Simulation summary

Q: What does PBEsol give for stannite-type InMn2CuSe4 in I-42m (+0.5% uniaxial strain parallel to [110])?
A: The total magnetic moment per atom is 0.00 μ_B/atom.